According to HSE06, a (0 0 1) slab of BiInO3 (bismuth indate) in Pnma (8.4 Å thick film) has a theoretical VBM–CBM gap of 3.54 eV.

At the GGA-PBEsol level, Ag substituting for Pt in Cs2PtH4 in P42/mnm (1 in 4) shows a theoretical largest E_g near the Fermi energy of 2.144 eV and a theoretical gap between the highest occupied and lowest unoccupied levels of 0.254 eV.

According to r²SCAN, Pb4STe3 in C2/m has a minimum atomic pair distance r_min of 3.054 Å.

At the GGA-PBEsol level, CsNaCuP in P21/m shows a m_e* of 0.23 m0.